Computed values

We ran Meep, on r2SCAN+U with the gap of HSE06 on SrNi4O8 (R-3m) (gap: HSE06, wavelength: 341, period: 93, width: 28, height: 140) and found that its wire-grid polarizer extinction ratio at 341 nm is 18.2 dB and its wire grid polarizer transmission (341 nm) is 72 %.